{"formula": "orthorhombic GeO8TiZr2", "sg": "#21", "case": "neutral V_Zr, periodic cell with 48 atoms", "xc": "r²SCAN", "mean outward shift of the defect site's first shell of neighbours [Å]": 0.167, "largest shift of a host atom [Å]": 0.388}
{"formula": "tetragonal AuCu2Mg", "sg": "#123", "case": "neutral V_Cu, periodic cell with 32 atoms", "xc": "r²SCAN", "mean outward shift of the defect site's first shell of neighbours [Å]": -0.005, "largest shift of a host atom [Å]": 0.153}
{"formula": "InAsO4", "sg": "I41/amd", "case": "neutral In vacancy, 36-atom cell", "xc": "r²SCAN", "mean outward shift of the defect site's first shell of neighbours [Å]": 0.104, "largest shift of a host atom [Å]": 1.235}
{"formula": "trigonal PtS3SeZr", "sg": "#156", "case": "neutral Zr_Pt, periodic cell with 24 atoms", "xc": "HSE06+D3", "mean outward shift of the defect site's first shell of neighbours [Å]": 0.176, "largest shift of a host atom [Å]": 0.208}
{"formula": "triclinic Pb4S2SeTe", "sg": "#2", "case": "neutral V_Pb (next to 3 S and 3 Se), periodic cell with 32 atoms", "xc": "r²SCAN", "mean outward shift of the defect site's first shell of neighbours [Å]": 0.132, "largest shift of a host atom [Å]": 0.228}
{"formula": "rhombohedral Al3PtTa2", "sg": "#166", "case": "neutral Pt_Ta, periodic cell with 24 atoms", "xc": "r²SCAN", "mean outward shift of the defect site's first shell of neighbours [Å]": 0.012, "largest shift of a host atom [Å]": 0.066}
{"formula": "tetragonal Bi4Ca2Ga", "sg": "#139", "case": "neutral Ga_Bi, periodic cell with 28 atoms", "xc": "r²SCAN", "mean outward shift of the defect site's first shell of neighbours [Å]": -0.085, "largest shift of a host atom [Å]": 0.360}
{"formula": "monoclinic HfN6Y5", "sg": "#12", "case": "neutral V_Y (site 1 of 3), periodic cell with 36 atoms", "xc": "r²SCAN", "mean outward shift of the defect site's first shell of neighbours [Å]": 0.167, "largest shift of a host atom [Å]": 0.190}
{"formula": "SrGe2", "sg": "R-3m", "case": "neutral Ge vacancy (site 2 of 2), 24-atom cell", "xc": "r²SCAN", "mean outward shift of the defect site's first shell of neighbours [Å]": -0.395, "largest shift of a host atom [Å]": 0.459}
{"formula": "triclinic AuCu5Sn4", "sg": "#1", "case": "neutral V_Cu (next to 2 Au, 3 Cu and 5 Sn), periodic cell with 30 atoms", "xc": "r²SCAN", "mean outward shift of the defect site's first shell of neighbours [Å]": -0.078, "largest shift of a host atom [Å]": 0.260}
{"formula": "hexagonal HfN4Zr3", "sg": "#187", "case": "neutral V_Zr (site 1 of 2), periodic cell with 32 atoms", "xc": "r²SCAN", "mean outward shift of the defect site's first shell of neighbours [Å]": 0.102, "largest shift of a host atom [Å]": 0.105}
{"formula": "monoclinic FeP4Ru", "sg": "#10", "case": "neutral V_Fe, periodic cell with 24 atoms", "xc": "r²SCAN", "mean outward shift of the defect site's first shell of neighbours [Å]": -0.033, "largest shift of a host atom [Å]": 0.135}
{"formula": "tetragonal AuCrPt6", "sg": "#123", "case": "neutral Cr_Pt (next to 4 Cr and 8 Pt), periodic cell with 32 atoms", "xc": "r²SCAN", "mean outward shift of the defect site's first shell of neighbours [Å]": -0.024, "largest shift of a host atom [Å]": 0.066}
{"formula": "monoclinic As2K2Pt", "sg": "#15", "case": "neutral V_As, periodic cell with 30 atoms", "xc": "r²SCAN", "mean outward shift of the defect site's first shell of neighbours [Å]": -0.261, "largest shift of a host atom [Å]": 0.817}
{"formula": "trigonal BeSe2TeZn2", "sg": "#156", "case": "neutral V_Zn (next to 4 Se), periodic cell with 24 atoms", "xc": "r²SCAN", "mean outward shift of the defect site's first shell of neighbours [Å]": -0.072, "largest shift of a host atom [Å]": 0.116}
{"formula": "hexagonal InPd3", "sg": "#194", "case": "neutral In_Pd, periodic cell with 24 atoms", "xc": "r²SCAN", "mean outward shift of the defect site's first shell of neighbours [Å]": 0.021, "largest shift of a host atom [Å]": 0.162}
{"formula": "tetragonal Ag2Au3", "sg": "#83", "case": "neutral V_Au (next to 6 Ag and 6 Au), periodic cell with 30 atoms", "xc": "r²SCAN", "mean outward shift of the defect site's first shell of neighbours [Å]": -0.040, "largest shift of a host atom [Å]": 0.075}
{"formula": "CoI3", "sg": "C2/m", "case": "neutral Co vacancy, 32-atom cell", "xc": "r2SCAN+rVV10", "mean outward shift of the defect site's first shell of neighbours [Å]": 0.129, "largest shift of a host atom [Å]": 0.159}
{"formula": "orthorhombic MnO8SbSn2", "sg": "#65", "case": "neutral V_Sn, periodic cell with 24 atoms", "xc": "r²SCAN", "mean outward shift of the defect site's first shell of neighbours [Å]": 0.139, "largest shift of a host atom [Å]": 0.281}
{"formula": "monoclinic PbS4Sn2Zn", "sg": "#8", "case": "neutral V_Sn (3-fold site), periodic cell with 32 atoms", "xc": "HSE06", "mean outward shift of the defect site's first shell of neighbours [Å]": 0.320, "largest shift of a host atom [Å]": 0.574}
{"formula": "tetragonal PPt5Sc", "sg": "#123", "case": "neutral V_P, periodic cell with 28 atoms", "xc": "r²SCAN", "mean outward shift of the defect site's first shell of neighbours [Å]": -0.030, "largest shift of a host atom [Å]": 0.041}
{"formula": "orthorhombic Ir5Ta3", "sg": "#65", "case": "neutral V_Ir (site 2 of 3), periodic cell with 32 atoms", "xc": "r²SCAN", "mean outward shift of the defect site's first shell of neighbours [Å]": -0.026, "largest shift of a host atom [Å]": 0.099}
{"formula": "orthorhombic AlMg5Sc6", "sg": "#65", "case": "neutral V_Sc (next to 1 Al, 7 Mg and 6 Sc), periodic cell with 36 atoms", "xc": "r²SCAN", "mean outward shift of the defect site's first shell of neighbours [Å]": -0.052, "largest shift of a host atom [Å]": 0.346}
{"formula": "rhombohedral Al6Ga3Zn2", "sg": "#166", "case": "neutral V_Zn, periodic cell with 44 atoms", "xc": "r²SCAN", "mean outward shift of the defect site's first shell of neighbours [Å]": -0.045, "largest shift of a host atom [Å]": 0.116}
{"formula": "tetragonal AsCuPd5", "sg": "#123", "case": "neutral Pd_Cu, periodic cell with 28 atoms", "xc": "r²SCAN", "mean outward shift of the defect site's first shell of neighbours [Å]": 0.026, "largest shift of a host atom [Å]": 0.028}
{"formula": "triclinic C3GeSi12", "sg": "#1", "case": "neutral V_Si (site 9 of 12), periodic cell with 32 atoms", "xc": "r²SCAN", "mean outward shift of the defect site's first shell of neighbours [Å]": -0.483, "largest shift of a host atom [Å]": 1.451}
{"formula": "tetragonal Rh5ScTi4", "sg": "#123", "case": "neutral Ti_Rh (site 2 of 3), periodic cell with 40 atoms", "xc": "r²SCAN", "mean outward shift of the defect site's first shell of neighbours [Å]": 0.014, "largest shift of a host atom [Å]": 0.251}
{"formula": "monoclinic As5Ga4In2P", "sg": "#8", "case": "neutral V_In (next to 2 As and 2 P), periodic cell with 36 atoms", "xc": "r²SCAN", "mean outward shift of the defect site's first shell of neighbours [Å]": -0.215, "largest shift of a host atom [Å]": 0.331}
{"formula": "Hf5NbAl2C4", "sg": "P3m1", "case": "neutral Hf vacancy (site 3 of 5), 36-atom cell", "xc": "PBEsol", "mean outward shift of the defect site's first shell of neighbours [Å]": 0.104, "largest shift of a host atom [Å]": 0.106}
{"formula": "tetragonal Ba2Ga3In5", "sg": "#115", "case": "neutral V_Ga (4-fold site), periodic cell with 30 atoms", "xc": "r²SCAN", "mean outward shift of the defect site's first shell of neighbours [Å]": 0.206, "largest shift of a host atom [Å]": 0.248}
{"formula": "hexagonal CuKS", "sg": "#194", "case": "neutral S_Cu, periodic cell with 24 atoms", "xc": "r²SCAN", "mean outward shift of the defect site's first shell of neighbours [Å]": 0.260, "largest shift of a host atom [Å]": 0.350}
{"formula": "tetragonal AsGeRu2Sr", "sg": "#107", "case": "neutral V_Sr, periodic cell with 25 atoms", "xc": "r²SCAN", "mean outward shift of the defect site's first shell of neighbours [Å]": -0.006, "largest shift of a host atom [Å]": 0.040}